Formula & Symmetry & System & Functional & Remark & Result \\
\hline
K$_{2}$PbCl$_{4}$ & C2/m, No. 12 & under biaxial strain of +1.6% in the (001) plane & TM & - & calculated E$_{g}$^dir 3.447 eV \\
NiAl$_{2}$Cu$_{3}$ & Pmmm, No. 47 & - & HSE06 & - & calculated band gap 0.0 eV \\
ZrNiGe$_{4}$ & P4/mmm, No. 123 & under biaxial strain of -2% in the (001) plane & r2SCAN & - & lattice strain perpendicular to the (001) planes 1.798 % \\
YBrClI & P$\bar{1}$, No. 2 & -1% [010] uniaxial strain & rVV10 & doubtful & harmonic mean of the directional hole effective masses 0.744 m0 \\
RbGeTe2 & I4/mcm & - & PET-OMat-S (machine-learned potential) & - & V/N 36 Å³ per atom \\
Ca$_{2}$MgS$_{3}$ & P$\bar{3}$m1, No. 164 & - & PBEsol & without LO-TO splitting & highest phonon wavenumber at q = 0 (without LO–TO splitting) 342 cm^-1 \\
Mg$_{3}$Zn$_{2}$S$_{2}$Te$_{3}$ & Imm2, No. 44 & - & LDA & - & V/N 26 Å³ per atom \\
HfZrPtS6 & P3m1 & - & rev-vdW-DF2 & - & average electron effective mass 0.59 m0 \\
Mn$_{5}$Ni$_{6}$Si & Immm, No. 71 & - & MACE-MPA-0 (machine-learned potential) & - & min. optical phonon freq. at Γ (imag. as negative) 80.26 cm^-1 \\
C$_{4}$Cl$_{3}$CoO$_{4}$Si & R3, No. 146 & P = 3 GPa & HSE06+D3 & doubtful & harmonic mean of the directional hole effective masses 7.799 m0 \\
Cd$_{4}$S$_{2}$SeTe & P3m1, No. 156 & - & PBE0 & - & calculated E$_{g}$^dir 1.325 eV \\
FeAu$_{9}$Zn$_{2}$ & P4/mmm, No. 123 & - & r2SCAN & doubtful: it includes the strain energy of another functional's geometry & formation energy 0.0 eV per atom \\